DFT results

Pb₄SnSe₅ (R-3m), neutral V_Pb by r2SCAN+rVV10 -> M_tot(with vacancy) − M_tot(pristine) 0.00 μB
BaNd₄Se₆ (Cmcm), neutral V_Se by r2SCAN+rVV10 (remark: 4f moments left out) -> M_tot(with vacancy) − M_tot(pristine) 0.00 μB
CaPd₂In₇ (I4/mmm), neutral V_Ca by DFT-r2SCAN -> M_tot(with vacancy) − M_tot(pristine) 0.00 μB
Hg₃In₂Se₆ (R3), neutral V_Se by r2SCAN+rVV10 -> M_tot(with vacancy) − M_tot(pristine) 0.00 μB
BiSbTe3 (P2/m), neutral Sb vacancy by r2SCAN+rVV10 -> M_tot(with vacancy) − M_tot(pristine) 0.00 μB
ScHf₆N (C2/c), neutral V_Sc by DFT-r2SCAN -> M_tot(with vacancy) − M_tot(pristine) 0.23 μB
thio-LISICON Li₄GeS₄, neutral V_S by r2SCAN+rVV10 -> M_tot(with vacancy) − M_tot(pristine) 0.00 μB
Fe₇Ni₅ (Cmmm), neutral V_Fe by DFT-r2SCAN -> M_tot(with vacancy) − M_tot(pristine) -2.69 μB